Simulation summary

## Sc3Mg2Ru (space group Cmmm, orthorhombic)
DFT-r2SCAN results
bulk resistivity times mean free path along the axis where the product is largest: 41.3 ×10⁻¹⁶ Ω m²

## Ti3TaC (space group C2/m, monoclinic)
DFT-r2SCAN results
bulk resistivity times mean free path along the axis where the product is largest: 19.9 ×10⁻¹⁶ Ω m²

## La6SbSe5 (space group C2/m, monoclinic)
r2SCAN+rVV10 results
bulk resistivity times mean free path along the axis where the product is largest: 19.5 ×10⁻¹⁶ Ω m²

## Zr4Co3Zn (space group Pmm2, orthorhombic)
DFT-r2SCAN results
bulk resistivity times mean free path along the axis where the product is largest: 39.6 ×10⁻¹⁶ Ω m²

## LaPtCu (space group P-6m2, hexagonal)
DFT-r2SCAN results
bulk resistivity times mean free path along the axis where the product is largest: 22.3 ×10⁻¹⁶ Ω m²

## Mg2Pd2Pt4P (space group I4/mmm, tetragonal)
DFT-r2SCAN results
bulk resistivity times mean free path along the axis where the product is largest: 17.3 ×10⁻¹⁶ Ω m²

## LaMgAgSn2 (space group I-4m2, tetragonal)
DFT-r2SCAN results
bulk resistivity times mean free path along the axis where the product is largest: 26.9 ×10⁻¹⁶ Ω m²

## Mg2PdSn2 (space group C2/m, monoclinic)
DFT-r2SCAN results
bulk resistivity times mean free path along the axis where the product is largest: 30.7 ×10⁻¹⁶ Ω m²

## CuGaAl2 (space group P4/mmm, tetragonal)
DFT-r2SCAN results
bulk resistivity times mean free path along the axis where the product is largest: 8.82 ×10⁻¹⁶ Ω m²

## NbFePd14 (space group P4/mmm)
DFT-r2SCAN results
bulk resistivity times mean free path along the axis where the product is largest: 14.5 ×10⁻¹⁶ Ω m²
transport spin polarization: 4 %

## Mn2Pt9In (space group P4/mmm, tetragonal)
DFT-r2SCAN results
bulk resistivity times mean free path along the axis where the product is largest: 12.8 ×10⁻¹⁶ Ω m²
transport spin polarization: 18 %

## Ag2Zn4Ga5 (space group C2/m, monoclinic)
DFT-r2SCAN results
bulk resistivity times mean free path along the axis where the product is largest: 21.1 ×10⁻¹⁶ Ω m²

## Mg6ZnAl2 (space group P-62m, hexagonal)
DFT-r2SCAN results
bulk resistivity times mean free path along the axis where the product is largest: 12.3 ×10⁻¹⁶ Ω m²

## CuAu5Bi4 (space group I4, tetragonal)
DFT-r2SCAN results
bulk resistivity times mean free path along the axis where the product is largest: 16.2 ×10⁻¹⁶ Ω m²

## HfCuGaGe (space group P4/nmm, tetragonal)
DFT-r2SCAN results
bulk resistivity times mean free path along the axis where the product is largest: 12.5 ×10⁻¹⁶ Ω m²

## W4Mo5 (space group I4/mmm, tetragonal)
DFT-r2SCAN results
bulk resistivity times mean free path along the axis where the product is largest: 8.43 ×10⁻¹⁶ Ω m²